compound & symmetry & system & theory & remark & result \\
\hline
In-doped ZnO (P63mc, 2.78% of Zn sites substituted, 1.2×10²¹ cm⁻³) & - & periodically repeated neutral dopants, lattice constants fixed at the undoped r2SCAN values, no SOC & LAK on r²SCAN geometries & the same calculation in HSE06 missed its lab check & computed energy gap change due to doping, between the band edges of host character -0.123 eV \\
hydroxyl-covered (0001) face of alpha-Al$_2$O$_3$ bearing 15.3 bridged OH groups per square nanometre & - & surface O atom (bonded to H and 2 Al, and to Si of the adsorbate; donating 2 H bonds to O; 0.1 Å above the adsorbate-free surface's top heavy atom) beside intact adsorbed SiH2, adsorption density 0.73 nm⁻² & PBEsol ΔSCF on r²SCAN+rVV10 geometries & its lab check passed, but had no case like this & BE(O 1s) relative to E$_{vac}$ of the surface prior to adsorption (single-line experimental calibration) 536.63 eV; O 1s binding energy shift relative to the substrate peak 2.29 eV \\
monoclinic (P21/c) HfO2 with N on 1.56% of the anion sites and F on 1.56% of the anion sites & - & relaxed lattice, Hf$_{32}$O$_{62}$NF simulation cell & DFT (PBEsol) & not checked against measurements & mean electronic dielectric constant 4.96 \\
Gd–Ce co-doped polar o-phase Hf$_{0.5}$Zr$_{0.5}$O$_2$ (Pca2_1) with Gd on 6.25% and Ce on 3.12% of cation sites, compensated by vacancies on 1.56% of O sites & - & zero stress, single Zr$_{15}$Hf$_{14}$Gd$_2$CeO$_{63}$ SQS, single domain, axis 1 ∥ long axis, axis 3 ∥ P (fluorite reference) & r²SCAN+rVV10 & - & e33 (clamped-ion) 0.58 C/m²; internal-strain contribution to the piezoelectric constant e33 -2.00 C/m²; C33 (clamped-ion) 423 GPa \\
m-hafnium dioxide & - & O interstitial, lowest-energy structure taken separately for each charge & DD-r²SCAN & not checked against measurements & relaxation volume of the defect with charge +1, electron chemical potential at the VBM 7.4 Å^3; relaxation volume in charge state +1 with the Fermi level at the conduction band minimum 8.7 Å^3 \\
monoclinic (P21/c) HfO2 with Y on 12.5% of the cation sites, Ti on 6.25% of the cation sites and compensating vacancies on 3.12% of the O sites & - & stress-free, one quasi-random Hf26Y4Ti2O62 cell & DFT (LDA) & - & orientationally averaged static dielectric constant, clamped cell 17.9; ε$_{min}$^S (static, smallest principal value) 14.7; ε$_2$^S (static, ε$_1$^S ≤ ε$_2$^S ≤ ε$_3$^S, principal values) 18.6; largest principal static dielectric constant at fixed strain 20.3 \\
cubic Ru$_3$ZrC & Pm$\bar{3}$m & geometry optimized at the r²SCAN level & hybrid DFT (HSE06) & - & average Fermi velocity 6.67 ×10⁵ m/s \\
amorphous SiO$_2$ with 4.1 OH/nm² & - & MoO2Cl2 adsorbed on a full inhibitor layer of HCOOH (bound by HCOOH + OH* → CHO2* + H2O; 4.1 per nm²), less one molecule per cell,, 1.45 nm² of surface per supercell & transition-state theory on HSE06-D3(BJ)//r²SCAN+rVV10 & not checked against measurements; one patch of a glass that a learned potential made; the slab has a lower form; with estimated vibrations & Arrhenius activation energy of molecular desorption at 400 °C 1.11 eV; log10 k$_{des}$ (k$_{des}$ in s⁻¹) for desorption of the intact molecule at 250 °C 7.2; log10 k$_{des}$ (k$_{des}$ in s⁻¹) for desorption of the intact molecule at 400 °C 9.7; log10 k$_{des}$ (k$_{des}$ in s⁻¹) for desorption of the intact molecule at 550 °C 11.2 \\